Crystal & Symmetry & Case & Functional & Remark & Result \\
\hline
sodium lithium strontium bromide NaLiSrBr4 & No. 8 & pressurized to 4 GPa & DFT-r2SCAN & - & atomic volume 26 A^3/atom \\
lead tin selenide Pb7SnSe8 & No. 123 & - & rVV10 & doubtful: it includes the strain energy of another functional's geometry & heat of formation -0.6 eV atom⁻¹ \\